Calculated properties

## AlN(000-1)-(2×2)-Al_ad, clean surface, reaction Ga(CH3)3(g) → Ga(CH3)2* + CH3* (dissociative adsorption; Ga(CH3)2 goes to the N rest atom and CH3 to the Al adatom) at an adatom and the nearest rest atom (bare Al and bare N), 1.00 nm² cell
ωB97M-V//r2SCAN+rVV10 results
remark: r2SCAN+rVV10 missed its lab check on barriers
ΔE‡ (from the adsorbed state): 0.11 eV
saddle-point energy relative to the separated reactants: -2.91 eV
barrier for the reverse reaction: 0.84 eV